bare monoclinic ZrO2(-111), surface Zr atom (bonded to 7 O, and to O of the adsorbate; 1.5 Å below the adsorbate-free surface's top heavy atom) beside reacted H2O2 (split into HO2 (on Zr) and H (on O)), coverage 0.75 per nm² by HSE06 ΔSCF on r²SCAN+rVV10 geometries (remark: its lab check passed, but had no case like this; its calibration, in a metal, may not carry over; other products may be lower; less sure for a transition metal in a compound) -> Zr 3d5/2 binding energy (referenced to the vacuum level of the adsorbate-free surface, calibrated to one measured line) 186.91 eV
bare Mo(110), reaction Mo(PhEt)2 → Mo(PhEt)* + PhEt* (Mo(PhEt)2 = bis(ethylbenzene)molybdenum) at a full inhibitor layer of aniline (bound by aniline → C6H6N* + ½ H2; 2.6 per nm²), 1.54 nm² cell, gas at 10 Pa by transition-state theory on optB88-vdW//r²SCAN+rVV10 (remark: not checked against measurements; a structure isn't fully relaxed; from a constrained structure, not a true saddle; its electronic state is in doubt; the final products' energy is unknown; the inhibitors move aside, over an unknown barrier; with estimated vibrations) -> log₁₀ of the net reaction rate per surface site (s⁻¹) at 150 °C, side reactions ignored -60.5, log₁₀ of the net reaction rate per surface site (s⁻¹) at 250 °C, side reactions ignored -49.1, log₁₀ of the net reaction rate per surface site (s⁻¹) at 350 °C, side reactions ignored -41.4
the gas-phase reaction SnEt4 → SnEt3 + Et by a collision-limit estimate on ωB97M(2)//PBE0-D3(BJ) (remark: not checked against measurements) -> upper bound on log10(k∞/s⁻¹) at 200 °C -10.3, upper bound on log10(k∞/s⁻¹) at 300 °C -4.9, upper bound on log10(k∞/s⁻¹) at 400 °C -1.2
electron-impact ion-pair formation from gas-phase CH$_2$F$_2$ giving CHF$_2$⁺ and H⁻ by ωB97M-V//ωB97X-D3(BJ) (remark: not checked against measurements) -> thermochemical threshold at 0 K 12.12 eV